Simulation summary

2H-WTe2 (P63/mmc) was studied in r2SCAN+rVV10, where its unit-cell parameter a equals 3.539 Å, its unit-cell parameter c equals 14.21 Å, its mass density equals 9.460 g/cm3, its mean NN distance equals 2.723 Å and its mean Te–neighbor distance (3 nearest neighbors) equals 2.723 Å. In experiments on WTe2 (orthorhombic, Pmn21), the density is 9.43 g/cm³ (298 K).
Within r²SCAN, In4BiTe2 (I4_1/amd) is found to have a unit-cell parameter a of 9.785 Å and a unit-cell parameter c of 9.641 Å.
Within r²SCAN, Zr2Co3Si4 (Cmce) is found to have a unit-cell parameter a of 5.177 Å, a lattice constant b of 13.66 Å, a unit-cell parameter c of 6.762 Å, a mass density of 6.548 g/cm3, a mean NN distance of 2.406 Å and a shortest interatomic distance of 2.294 Å.
Within r2SCAN+D3(BJ), Ca2HFCl2 (P-4m2) is found to have a unit-cell parameter a of 3.832 Å, a unit-cell parameter c of 6.780 Å, a mass density of 2.854 g/cm3, a mean NN distance of 2.519 Å and a mean Cl–neighbor distance (8 nearest neighbors) of 2.988 Å.
HgZnTe2 (Pmn21) was studied in r²SCAN, where its unit-cell parameter a equals 4.469 Å, its lattice constant b equals 8.969 Å and its unit-cell parameter c equals 6.344 Å.
Ba4Mg2RhCu (P-6m2) was studied in r²SCAN, where its unit-cell parameter a equals 4.659 Å and its unit-cell parameter c equals 17.53 Å.
Be_Sn (site 1 of 2) in iron distannide (FeSn2) (Fmmm) (1 in every 24 substituted) was studied in r²SCAN, where its unit-cell parameter a equals 5.283 Å, its lattice constant b equals 9.287 Å, its unit-cell parameter c equals 9.287 Å, its ⟨d⟩ from the doped site to its 15 NNs equals 3.187 Å and its relative variation of the volume per atom equals -1.296 %.
Zn substituting for Ni in CoFeNiO4 (Imma) (1 in 4) was studied in GGA-PBEsol (remark: doubtful), where its unit-cell parameter a equals 5.696 Å, its lattice constant b equals 5.726 Å, its unit-cell parameter c equals 8.167 Å, its ⟨d⟩ from the doped site to its 6 NNs equals 2.050 Å and its relative variation of the volume per atom equals 1.102 %.